| Compound | Case | Theory | Remark | Result |
|---|---|---|---|---|
| NH-decorated O vacancy near the interface of monoclinic HfO2(001) on an amorphous SiO2 layer | within monoclinic HfO2, 0.7 Å away from interface no. 1 | HISS | one site in one model; the passivant doesn't stay bonded at the defect; includes a wider rearrangement of the stack; not checked against measurements | binding energy (positive if bound) relative to a free NH radical (Fermi level at the VBM of monoclinic HfO2) 7.09 eV |
| O vacancy with added NH near the interface of amorphous Al2O3 on β-Ga2O3(-201) | 1.1 angstroms inside the Al2O3 (amorphous) from interface 1 | r²SCAN | one site in one model; a lower structure may be missing; the passivant doesn't stay bonded at the defect; its depth differs with its charge; not checked against measurements | binding energy (positive if bound) relative to a free NH radical, charge +2 before and after 2.85 eV; binding energy (positive if bound) relative to a free NH radical (Fermi level at the VBM of β-Ga2O3) 2.85 eV |